Calculations on Hf1 Pt2 Sc1 Sr1 (space group I-4m2, tetragonal) with DFT (r2SCAN) yield a DOS at the Fermi level of 0.96 per eV per atom. With DFT (r2SCAN), we obtain for BaPdGaGe2 (space group I-4m2) a DOS at the Fermi level of 0.30 per eV per atom. Calculations on Ce1 N2 Sm1 (space group R-3m, rhombohedral) with DFT (r2SCAN) yield a DOS at the Fermi level of 0.52 per eV per atom. Calculations on Mg4In3Ga2 (space group C2/m) with DFT (r2SCAN) yield a DOS at the Fermi level of 0.30 per eV per atom. With DFT (r2SCAN), we obtain for Ag1 Sn1 Zn1 (space group C2/m, monoclinic) a DOS at the Fermi level of 0.29 per eV per atom. Calculations on Ca3 Mg2 Pd4 (space group C2/m, monoclinic) with DFT (r2SCAN) yield a DOS at the Fermi level of 0.42 per eV per atom. With DFT (r2SCAN), we obtain for VCrGa (space group C2/m) a DOS at the Fermi level of 0.38 per eV per atom. Calculations on Mo1 Nb1 Zn4 (space group F-43m, cubic) with DFT (r2SCAN) yield a DOS at the Fermi level of 0.43 per eV per atom.